Computed values

Q: What does DFT (PBEsol) give for VN [P63mc] (remark: doubtful)?
A: The heat of formation is -0.97 eV/atom.
Experiment gives VN (B1, Fm-3m) a formation enthalpy of -217.3 kJ/mol, or -1.126 eV/atom.

Task: estimate the rev-vdW-DF2 result for Sc₂Ge₂Te₅ [P3̄m1, No. 164] ([0001] axis strained uniaxially by -2.4%).
Answer: lattice parameter a 4.192 Å, cell length c 16.65 Å, mass per unit volume 5.721 g cm⁻³, average nearest-neighbour interatomic distance 2.911 Å, smallest first-neighbour distance of germanium 2.955 Å and maximum distance from Ge to its first-shell neighbors 2.986 Å

Q: What does DFT (PBEsol) give for ScAl₂N₃ [P6₃mc, No. 186] (+3.38% [11̄00]/[112̄0] shear strain)?
A: The frequency of the lowest Γ-point optical mode (negative values denote imaginary frequencies) is 73.12 1/cm, the average ε∞ is 5.558 and the mean long-wavelength refractive index is 2.357.

Task: estimate the PET-OMat-S (machine-learned potential) result for SrSnS₃ [Amm2, No. 38] (under an applied pressure of 1.5 GPa).
Answer: cell volume per atom 24.9 A^3/atom